DFT results

PBEsol run on Hf2TiNbN4 (No. 65), ε_biax = -0.5% in the (001) plane finished: mean density of states in a window of roughly ±0.2 eV centred on E_F = 0.400 states/eV per atom, ΔE vs. the undeformed cell = 1.118 meV atom⁻¹, ⟨σ_∥⟩ (tension positive) = -2.955 GPa
PBEsol run on PtFeNiAl (No. 216) finished: mean density of states in a window of roughly ±0.2 eV centred on E_F = 1.016 states/eV per atom, Fermi-surface average of v_F = 2.768 10⁵ m/s, spin polarization near E_F = -57.32 %, largest atomic spin magnetic moment = 2.860 μB
PBEsol run on TiNbO4 (No. 119), +3.38% shear deformation between [100] and [001] finished: mean density of states in a window of roughly ±0.2 eV centred on E_F = 0.577 states/eV per atom, spin polarization near E_F = 53.48 %, largest atomic spin magnetic moment = 0.293 μB, ΔE vs. the undeformed cell = 1.234 meV atom⁻¹, shear stress σ_s = 0.998 GPa
PBE run on Si3CGe2 (No. 44), uniaxially strained by +1% along [010] finished: mean density of states in a window of roughly ±0.2 eV centred on E_F = 0.084 states/eV per atom, ΔE vs. the undeformed cell = 0.979 meV atom⁻¹, applied uniaxial stress (σ > 0 for tension) = 1.888 GPa
PBEsol run on ScRuZn2 (No. 225) finished: mean density of states in a window of roughly ±0.2 eV centred on E_F = 1.045 states/eV per atom, Fermi-surface average of v_F = 3.438 10⁵ m/s
revPBE run on ordered Ga0.5Al0.5Sb (No. 12), ε_biax = -2% in the (001) plane (remark: doubtful: the k-mesh, or the interpolation on it, may be too coarse) finished: mean density of states in a window of roughly ±0.2 eV centred on E_F = 0.346 states/eV per atom, Fermi-surface average of v_F = 9.924 10⁵ m/s
LDA run on TiAl (No. 187), ε_biax = +0.8% in the (11-20) plane finished: mean density of states in a window of roughly ±0.2 eV centred on E_F = 1.273 states/eV per atom, Fermi-surface average of v_F = 2.892 10⁵ m/s
PBE run on IrCo2Si6 (No. 164), 5 GPa finished: mean density of states in a window of roughly ±0.2 eV centred on E_F = 0.326 states/eV per atom
PBE run on ZrTiN2 (P4/mmm), +1% uniaxial strain along [001], other dimensions held finished: mean density of states in a window of roughly ±0.2 eV centred on E_F = 0.438 states/eV per atom, ΔE vs. the undeformed cell = 1.504 meV atom⁻¹, applied uniaxial stress (σ > 0 for tension) = 4.902 GPa
LDA run on MnFe3N (No. 221), uniaxially strained by -1% along [110] finished: mean density of states in a window of roughly ±0.2 eV centred on E_F = 1.106 states/eV per atom, spin polarization near E_F = -12.26 %, largest atomic spin magnetic moment = 3.707 μB, ΔE vs. the undeformed cell = 0.612 meV atom⁻¹, applied uniaxial stress (σ > 0 for tension) = -1.271 GPa
PBEsol run on HfZr2Ti2N5 (No. 166), uniaxially strained by +1% along [0001] finished: mean density of states in a window of roughly ±0.2 eV centred on E_F = 0.357 states/eV per atom, ΔE vs. the undeformed cell = 1.104 meV atom⁻¹, applied uniaxial stress (σ > 0 for tension) = 3.554 GPa
LDA run on Ru4HgPb (No. 187) finished: mean density of states in a window of roughly ±0.2 eV centred on E_F = 1.390 states/eV per atom, spin polarization near E_F = -11.18 %, largest atomic spin magnetic moment = 0.703 μB
revPBE run on V3Mn3Pb2 (Pm), on the lattice of V3Mn3Sn2 (remark: doubtful) finished: mean density of states in a window of roughly ±0.2 eV centred on E_F = 0.723 states/eV per atom, spin polarization near E_F = 12.36 %, largest atomic spin magnetic moment = 1.982 μB
LDA run on Pb2Ge2Se3Te3 (No. 8), ε_biax = +3% in the (001) plane finished: mean density of states in a window of roughly ±0.2 eV centred on E_F = 0.493 states/eV per atom, ΔE vs. the undeformed cell = 4.942 meV atom⁻¹, ⟨σ_∥⟩ (tension positive) = 0.935 GPa
PBE run on NbSSe, 2D form finished: mean density of states in a window of roughly ±0.2 eV centred on E_F = 0.932 states/eV per atom
SCAN run on PtAgCuAl (Pmmm) finished: mean density of states in a window of roughly ±0.2 eV centred on E_F = 0.334 states/eV per atom, Fermi-surface average of v_F = 7.806 10⁵ m/s
PBEsol run on Mo finished: mean density of states in a window of roughly ±0.2 eV centred on E_F = 0.613 states/eV per atom, Fermi-surface average of v_F = 8.070 10⁵ m/s
AM05 run on A15 V3Ge (Pm-3n), +3% uniaxial strain along [111] finished: mean density of states in a window of roughly ±0.2 eV centred on E_F = 1.456 states/eV per atom
r2SCAN+D4 run on In3SbTe6 (No. 160) finished: mean density of states in a window of roughly ±0.2 eV centred on E_F = 0.233 states/eV per atom
MS2 run on Zr2TiNbC2Si2 (No. 25), +1.6% (010) biaxial strain, out-of-plane dimension fixed finished: mean density of states in a window of roughly ±0.2 eV centred on E_F = 0.517 states/eV per atom
LDA run on In2GaN2Sb (No. 156) finished: mean density of states in a window of roughly ±0.2 eV centred on E_F = 0.235 states/eV per atom
r2SCAN run on CaP6 (Pm-3m) finished: mean density of states in a window of roughly ±0.2 eV centred on E_F = 0.401 states/eV per atom
rev-vdW-DF2 run on TiTaNb2N4 (P3m1) finished: mean density of states in a window of roughly ±0.2 eV centred on E_F = 0.350 states/eV per atom
PBEsol run on NbN (Fm-3m) finished: mean density of states in a window of roughly ±0.2 eV centred on E_F = 0.499 states/eV per atom
PBE run on ZrN (No. 194), constrained to the NbN lattice finished: mean density of states in a window of roughly ±0.2 eV centred on E_F = 0.316 states/eV per atom, Fermi-surface average of v_F = 5.094 10⁵ m/s
vdW-DF-cx run on WVN2 (Pmm2), on the lattice of NbVN2 finished: mean density of states in a window of roughly ±0.2 eV centred on E_F = 0.514 states/eV per atom, Fermi-surface average of v_F = 3.730 10⁵ m/s
WC run on Hf2TiMoC4 (No. 12), uniaxially strained by -1.5% along [010] finished: mean density of states in a window of roughly ±0.2 eV centred on E_F = 0.350 states/eV per atom
PBE run on VNbC2 (No. 123), constrained to the ZrNbC2 lattice finished: mean density of states in a window of roughly ±0.2 eV centred on E_F = 0.672 states/eV per atom, Fermi-surface average of v_F = 4.102 10⁵ m/s, modulus of rigidity (Hill average) = 124.8 GPa, VRH-averaged elastic modulus E = 286.9 GPa, elastic tensor component C11 = 311.6 GPa, elastic tensor component C12 = 29.52 GPa
LDA run on TiTaWMo (No. 35), ε_biax = +1.6% in the (010) plane finished: mean density of states in a window of roughly ±0.2 eV centred on E_F = 1.063 states/eV per atom, ΔE vs. the undeformed cell = 7.305 meV atom⁻¹, ⟨σ_∥⟩ (tension positive) = 4.821 GPa
PBE+D3(BJ) run on Al2GaN2As (No. 156) finished: mean density of states in a window of roughly ±0.2 eV centred on E_F = 0.197 states/eV per atom
revTPSS run on ordered Si0.5Ge0.125Sn0.375 (No. 3) finished: mean density of states in a window of roughly ±0.2 eV centred on E_F = 0.036 states/eV per atom
PBEsol run on body-centered cubic Na finished: mean density of states in a window of roughly ±0.2 eV centred on E_F = 0.460 states/eV per atom, Fermi-surface average of v_F = 10.57 10⁵ m/s